Calculated properties

compound  space group  theory  logarithmic volume derivative of the magnetic moment  K [GPa]
Sc2InSe  R3m, no. 160  r2SCAN meta-GGA  2.99  72.1